First-principles data

Compound	Space group	Case	Theory	Electronic density of states near the Fermi level (within about 0.4 eV) [states/eV per atom]
Ti4Rh5Cu	P4/mmm	neutral Cu vacancy, 40-atom cell	DFT (PBEsol)	0.868
Ca<sub>11</sub>Sr	P4/mmm	Ba-for-Ca substitution (site 3 of 5), 1 in 22	optB86b-vdW	1.248
AlW<sub>4</sub>NbN<sub>6</sub>	P3m1	-	MS2	0.589
YSc7	Fm-3m	neutral Y vacancy, 32-atom cell	DFT (LDA)	1.966